Computed values

| Formula | Space group | Case | Theory | D(E) averaged from about 0.2 eV below to about 0.2 eV above EF [states/eV per atom] |
|---|---|---|---|---|
| Ti3Ir2Ge3 (10-10) | P-62m | d_slab = 18.3 Å | HSE | 0.506 |
| Cs2TaI6 | Fm-3m | - | OFR2 | 1.101 |
| TiCu4 (100) | I4/m | d_slab = 5.8 Å | GGA-PBEsol | 0.855 |
| SrIr2Si2 | - | (100) film, about 8 Å thick (on the ordered crystal's own axes), with Ru for the outermost Ir | r²SCAN | 0.467 |